Simulation summary

Task: estimate the r2SCAN result for a neutral Bi-on-La antisite (Bi_La) in La₂Pd₂Bi [P4/mbm] (supercell of 30 atoms) (remark: doubtful: the result may have an error that comes from the set-up or the analysis).
Answer: average displacement of first-nearest-neighbor atoms away from the defect site -0.071 Å

Task: estimate the r2SCAN result for the (101) surface of FeRh₃Al₂ [P4/mmm] (8.4-Å-thick slab).
Answer: work function 4.13 eV

Task: estimate the r2SCAN result for Sb at the Ge position (Sb_Ge) (site 1 of 3) in MgLa₂Ir₃Ge₄ [C222] (on 1 of 12 sublattice sites).
Answer: substitution energy E_sub 0.38 eV

Q: What does PBEsol give for Ta₆InSn [Pm-3]?
A: The electronic DOS in a window of about ±0.4 eV centered on the Fermi energy is 1.128 states/eV per atom and the highest phonon frequency at q = 0 for the cell used in the calculation is 197.6 cm⁻¹.

Q: What does N12 give for the (110) surface of CuInS2 [Pnma] (9.2 Å film)?
A: The ionization potential (IP) is 5.49 eV.
Experiment gives CuInS2 (I-42d) an ionisation energy of 5.05 eV.

Q: What does r2SCAN+rVV10 give for In at the Ge position (In_Ge) (site 6 of 8) in Ge₄Si₃ [Cm] (on 1 of 24 sublattice sites) (remark: doubtful)?
A: The substitution energy E_sub is 0.82 eV.

Q: What does PET-OMat-S (machine-learned potential) give for Ca at the Zn position (Ca_Zn) in stannite-type CZTS (on 1 of 4 sublattice sites)?
A: The substitution energy E_sub is -1.75 eV.

Task: estimate the PBEsol result for the (10-10) surface of HgZnO2 [R-3m] (4.6 Å film).
Answer: E_surf 0.99 J m-2

Q: What does LDA give for MgZn₂S₂Te [Imm2]?
A: The computed largest gap near E_F is 0.945 eV and the computed energy of the lowest unoccupied state relative to the highest occupied state is 0.945 eV.

Task: estimate the SevenNet-l3i5+D3(BJ) (machine-learned potential) result for a nanosheet of MgCd₂Cl₆ [C2/m] (1 monolayer).
Answer: ΔE_f -1.41 eV/atom

Task: estimate the BEEF-vdW result for the (10-10) surface of Hf₃Rh₂PdAl₃ [P-62m] (12.3-Å-thick slab).
Answer: work function 4.24 eV

Task: estimate the PET-OMat-S (machine-learned potential) result for Ba₂SeH₂ [P-3m1].
Answer: bulk modulus K 31 GPa

Task: estimate the HSE06 result for the (100) surface of YCu₂Ga₂ [P4/nmm] (8.1-Å-thick slab) (remark: doubtful).
Answer: electronic DOS in a window of about ±0.2 eV centered on the Fermi energy 0.354 states/eV per atom

Task: estimate the PET-OMat-S (machine-learned potential) result for Rh at the Ir position (Rh_Ir) in Y₂IrSi₂ [C2/m] (on 1 of 6 sublattice sites).
Answer: substitution energy E_sub 0.00 eV

Task: estimate the r2SCAN+rVV10 result for Cs₂CuMnI₂Cl₄ [Fmmm] (remark: doubtful: the cell and its end members may not have kept one structure).
Answer: Cs₂CuMnCl₆–Cs₂CuMnI₆ mixing energy (I4/mmm endmembers as reference) 30.37 meV/atom

Q: What does PBEsol give for ordered Sr₂InAu₃Sn₃.₅Ge₀.₅ [I-42m]?
A: The electronic DOS in a window of about ±0.4 eV centered on the Fermi energy is 0.295 states/eV per atom.

Q: What does r2SCAN give for Lu at the Zr position (Lu_Zr) in Cs₂Cu₂ZrTe₄ [C222] (on 1 of 4 sublattice sites)?
A: The unit cell dimension a is 6.334 Å, the b-axis lattice constant is 15.38 Å, the cell length c is 6.340 Å, the ⟨d_NN⟩ (dopant site, 4-fold coordination) is 2.820 Å and the lattice volume change on a per-atom basis is 0.391 %.

Q: What does LDA+U give for KSmS₂ [R-3m]?
A: The computed bandgap energy is 0.00 eV.

Task: estimate the mBEEF result for the (11-20) surface of HgAsP [P3m1] (7.0-Å-thick slab).
Answer: computed minimum direct band gap 0.582 eV

Task: estimate the HSE06 result for the (100) surface of SrMgPd₂Ga [I-4m2] (4.2-Å-thick slab) (remark: doubtful: it includes the strain energy of another functional's geometry).
Answer: E_surf 0.84 J m-2

Task: estimate the r2SCAN+SOC result for Au₄InPbSb₂ [Fmmm].
Answer: computed bandgap energy 0.00 eV

Task: estimate the HSE06 result for BaPtSn3 [Fmm2].
Answer: volume per atom 26.9 Å^3/atom

Q: What does EV93 give for the neutral Y self-interstitial (Yᵢ) in Y₂ScGa₉ [P4/mmm] (supercell of 24 atoms)?
A: The electronic DOS in a window of about ±0.4 eV centered on the Fermi energy is 0.406 states/eV per atom.

Q: What does PET-OMat-S+D3(BJ) (machine-learned potential) give for the (100) surface of InGa2AsSb2 [Imm2] (8.6 Å film)?
A: The E_surf is 0.65 J m-2.

Task: estimate the PBEsol result for Yb₂Sn [P6₃/mmc].
Answer: electronic DOS in a window of about ±0.4 eV centered on the Fermi energy 0.187 states/eV per atom

Task: estimate the r2SCAN result for the (100) surface of Ag₂SnSTe₂ [Cmc2₁] (6.6-Å-thick slab).
Answer: E_surf 0.14 J m-2

Q: What does HISS give for Tm₂Ni₂Al [Immm]?
A: The net spin moment is 0.82 μB per atom.

Task: estimate the HSE06 result for the (110) surface of Ti₃RhZn₂ [P4mm] (8.8-Å-thick slab).
Answer: computed bandgap energy 0.00 eV

Q: What does r2SCAN give for Hg substituting for Zn (site 1 of 3) in Sr2PdAg3Zn4 [P-4m2] (25% Hg)?
A: The electronic DOS in a window of about ±0.4 eV centered on the Fermi energy is 0.444 states/eV per atom.

Task: estimate the AM05 result for the (11-20) surface of LuCuO₂ [R-3m] (3.4-Å-thick slab).
Answer: electron affinity 2.44 eV

Task: estimate the PBEsol result for a (110)-oriented slab of NbVMn₂ (roughly 10 Å in thickness, outermost Mn sites occupied by Co).
Answer: work function 4.32 eV

Q: What does r2SCANh give for a neutral O vacancy in MgScNO [P4/mmm] (32-atom cell) (remark: doubtful)?
A: The computed largest gap near E_F is 0.939 eV.